## wurtzite aluminum nitride
LAK results
theoretical Eg (direct): 5.357 eV
experiment: band gap 6.2 eV (2H, direct)

## LiZnF3 (space group Cmcm), at 16 GPa
PBE0@PBE results
theoretical Eg (direct): 8.525 eV

## RbBiZr2O6 (space group P4/mmm)
HSE06@PBE results
theoretical Eg (direct): 4.046 eV

## ordered Sn0.5Ge0.5O (space group Cm)
r2SCAN+rVV10 results
theoretical Eg (direct): 2.064 eV

## GaS (space group P63mc), on the lattice of GaSe
PBE+D3(BJ) results
theoretical Eg (direct): 0.861 eV
experiment: unstrained GaS (P63/mmc): smallest direct gap 2.83 eV (single crystal, 298 K, E0 reflection peak at zone centre, possibly excitonic, same for both polarizations)

## ZnSnO2 (space group P21/m)
HSE06@PBE results
theoretical Eg (direct): 2.544 eV

## zinc-blende germanium carbide (space group F-43m), +1% biaxial strain in the (001) plane
GFN1-xTB (tight binding) results
theoretical Eg (direct): 2.826 eV

## ordered Li0.8Na0.2F (space group I4/mmm), +1.12% shear strain between [001] and [100]
HSE06+D3(BJ) results
theoretical Eg (direct): 10.24 eV

## ordered Hf0.5Ti0.5Se2 (space group Pc)
DFT (PBEsol) results
theoretical Eg (direct): 0.312 eV

## Pb2CdSSe2 (space group Immm)
r2SCAN0 results
theoretical Eg (direct): 2.311 eV

## elpasolite dipotassium sodium hexafluoroaluminate, -1% biaxial strain in the (111) plane
PBE+D3(BJ) results
theoretical Eg (direct): 7.255 eV

## cesium bismuthide (space group Fm-3m), at 2 GPa
DFT (PBE) results
theoretical Eg (direct): 1.073 eV

## Hf3SiO8 (space group C2/m), +2% biaxial strain in the (010) plane, other dimensions held
DFT (PBE) results
theoretical Eg (direct): 2.654 eV

## Ga4AlAs4Sb (space group Imm2), -3.6% uniaxial strain along [001]
PBE0 results
theoretical Eg (direct): 1.304 eV

## Li4HfCO6 (space group C2), at 16 GPa
HSE06 hybrid DFT results
theoretical Eg (direct): 6.255 eV

## ordered YTa0.5Nb0.5O4 (space group Immm), at 5 GPa
HSE06@PBE results
theoretical Eg (direct): 4.464 eV

## AuCu3OS (space group R3m), on the lattice of AgCu3OS
r2SCAN meta-GGA results
theoretical Eg (direct): 0.192 eV

## HfSSe (space group P2/m), +0.5% uniaxial strain along [001]
HSE06@PBE results
theoretical Eg (direct): 1.465 eV

## ordered InAl0.5Ga0.5O3 (space group R3)
DFT (PBEsol) results
theoretical Eg (direct): 2.148 eV

## Rb2S3 (space group Cmc21), on the lattice of K2S3
r2SCAN meta-GGA results
theoretical Eg (direct): 1.698 eV

## CuAu-ordered Ga0.5Al0.5N
DFT-LDA results
theoretical Eg (direct): 2.881 eV

## Sb2Se2Te (space group R3m), +1.5% biaxial strain in the (0001) plane
PBE0 results
remark: doubtful: the step to a band edge, which was taken from another method's bands, may not hold here
theoretical Eg (direct): 0.568 eV

## HfP2S6 (space group Fdd2), -1% biaxial strain in the (001) plane
HSE06@PBE results
theoretical Eg (direct): 3.485 eV

## ordered PbZr0.5Ti0.5O3 (space group P4/mmm)
DFT (PBE) results
theoretical Eg (direct): 1.685 eV